Simulation summary

Task: estimate the PET-OMat-S (machine-learned potential) result for Al2CoTa [Fmmm] (+1.6% [010] uniaxial strain).
Answer: volume 14.9 Å³ per atom

Task: estimate the r²SCAN result for ordered PbSn2S0.5Se2.5 [Cm] (-1% [001] uniaxial strain).
Answer: computed band gap 0.22 eV